PBE+U predicts that Rb2AgNiF6 in Fm-3m, cubic has a volume of 16 Å³/atom.
DFT-PBE predicts that PdPtGe in Pm, monoclinic has a shortest distance from Pt to its first shell of neighbours of 2.482 Å and a longest distance from Pt to its first shell of neighbours of 2.987 Å.
PBE+D3(BJ) gives NbWS2Se2 in P3m1, trigonal a formation energy of -0.9 eV/atom.
DFT-PBE predicts that an atomically thin sheet of WMoSe3Te (uniaxial strain of +1.5% in the sheet plane, transverse to the shortest primitive vector) (remark: doubtful) has an electron affinity of 4.1 eV.
rVV10 gives WMo3Se2Te6 in P3m1 (-2.4% biaxial strain in the (0001) plane) a hole mass (harmonic mean over directions) of 0.804 m_e, an energy relative to the unstrained cell of 13.96 meV/atom and a mean in-plane stress, positive in tension of -3.877 GPa.
DFT-PBEsol gives HfTiN2 in P-6m2, hexagonal (ε_[1-100] = -1%, uniaxial) a lattice constant a of 3.009 Å, a lattice constant c of 5.232 Å, a density of 10.23 g/cm³, a mean distance to the nearest neighbour of 2.153 Å, a shortest distance from Hf to its first shell of neighbours of 2.204 Å and a longest distance from Hf to its first shell of neighbours of 2.215 Å.
DFT-PBE predicts that Tl3NbSe4 in I-43m (on the lattice of Tl3VSe4) has a static dielectric constant of 20.
DFT-PBEsol predicts that BaCd2P2 in P-3m1, trigonal has an elastic constant C33 of 99.94 GPa, an elastic constant C44 of 31.33 GPa, a Poisson's ratio (Hill average) of 0.250, a longitudinal speed of sound in a polycrystal of 4.287 km/s, a transverse speed of sound in a polycrystal of 2.475 km/s and an elastic Debye temperature of 281.0 K.
PET-MAD-S 1.6 (machine-learned potential) gives InGa3Al2N6 in P3m1, trigonal ((0001) in-plane biaxial strain of -2.4%) a volume of 11 Å³/atom.
Measurements on unstrained ZnS (6H, P63mc) find a band gap of 3.84 eV. r2SCAN+D3(BJ)-ATM gives 6H-zinc(II) sulfide (ε_[0001] = -4.5%, uniaxial) a calculated band gap of 2.5 eV.
LAK gives CoPdGeSi in P4mm, tetragonal a formation energy of 0.0 eV/atom.
PBE+D3(BJ) predicts that MoVS4 in P-6m2 (+2% uniaxial strain along [1-100], other dimensions held) has a calculated band gap of 0.0 eV.